Computed values

FeB-type ZrGe | r2SCAN | formation energy -0.88 eV/atom